## AsHfSbTi in P3m1, ordered, space group P3m1, 38% unlike pairs
r2SCAN-L results
remark: doubtful: it includes the strain energy of another functional's geometry
energy per atom referenced to the P63mc atomic arrangement: -96.52 meV atom⁻¹